RPBE at r2SCAN's lattice predicts that N_O-Ca_Y in cubic O3Y2 (charge +3, C1 symmetry) has a mean distance from N to 2 O neighbours (for the defect's N) of 1.384 Å.

HSE06 at r2SCAN's lattice gives the N_O defect in rhombohedral perovskite AlLaO3 (charge +3, C1 symmetry) a mean distance from N to 2 O neighbours (for the defect's N) of 1.454 Å.